Calculated properties

diamond (C), Y_C, charge +2, spin 3/2, about C3v symmetry, nucleus: C with 4 C at 1.52 to 1.54 Å, 3.57 Å from the atom with the most spin, mean of 6 alike | DD-PBE0 on HSE06 geometries (remark: the ground state is unsure) | carbon-13 contact hyperfine coupling: 4.71 MHz | ¹³C anisotropic hyperfine parameter b (A∥ = a + 2b): 0.85 MHz | net unpaired spin inside the atomic Voronoi polyhedron: 0.018 electrons
4H-SiC, Al_Si-Cl_C, 4H polytype, charge -1, spin 1/2, on the hexagonal site of C and the quasi-cubic site of Si, about C1 symmetry, nucleus: C with 4 Si at 1.88 to 1.89 Å, 4.39 Å from the atom with the most spin, mean of 2 alike | HSE06 hybrid DFT | carbon-13 contact hyperfine coupling: 24.4 MHz | ¹³C anisotropic hyperfine parameter b (A∥ = a + 2b): 1.28 MHz | net unpaired spin inside the atomic Voronoi polyhedron: 0.015 electrons | s contribution to the site's PAW-sphere spin magnetisation: 0.004 electrons | Np↑ − Np↓ in the atom's PAW sphere: 0.006 electrons